DFT results

At the ωB97X-D3(BJ) level, the gas-phase ligand exchange Al(C2H5)3 + SiCl(CH3)3 → Al(C2H5)2Cl + Si(CH2CH3)(CH3)3 shows a Al-Cl distance (new bond in the first product) of 2.11 Å, a Al-Cl Mayer bond order (new bond in the first product) of 1.14, a Hirshfeld charge on the Al in the first product of 0.56 e, a Si-C distance (new bond in the second product) of 1.88 Å, a Si-C Mayer bond order (new bond in the second product) of 1.07 and a Hirshfeld charge on the Si in the second product of 0.38 e.
According to ωB97X-D3(BJ), the gas-phase ligand-exchange TS for SnCl2 + Al(C2H5)3 → Sn(C2H5)Cl + Al(C2H5)2Cl (singlet path, step 2 of 2) has a Al-Cl distance (bond that the reaction forms) of 2.19 Å and a Al-Cl Mayer bond order (bond that the reaction forms) of 0.84.